## TiSi [Pnma], vacancy-assisted platinum migration, on the Ti site, paired with a V_Ti, axes b < c < a
r2SCAN results
net atomic charge of Pt from Bader analysis, lowest-energy state: -1.10 e
μ(Pt) in the lowest-energy state: 0 μ_B
ground-state relaxation volume: -2.7 Å3
d_min(Pt-Si) in the lowest-energy configuration: 2.43 Å
d_min(Pt-Ti) in the lowest-energy configuration: 3.15 Å

## pristine platinum (111) substrate, surface Pt atom (bonded to H and 9 Pt; level with the adsorbate-free surface's top heavy atom; one of 4 alike) beside reacted SiH2Cl2 (split into Cl2Si (on Pt) and 2 × H (on Pt)), coverage 0.94 × 10¹⁴ cm⁻²
r²SCAN on r²SCAN+rVV10 geometries results
remark: other products may be lower
ground-state partial charge on Pt from Bader analysis: -0.03 e
Bader charge on Pt in the core-hole state, including the charge of the hole: 0.03 e

## interstitial Pt in a-SiCN:H with 39 at.% H, net charge +2, mean of per-cell minimum-energy sites
r2SCAN results
remark: the glass is a bond-switching model
Bader charge of Pt: -0.20 e
total magnetic moment: 0.0 μ_B

## an extra Pt atom in hydrogenated amorphous silicon nitride (SiN:H) with 20% H, charge +1, mean over cells' lowest sites
r2SCAN results
remark: the glass is a bond-switching model
Bader charge of Pt: -0.59 e
total magnetic moment: 1 μ_B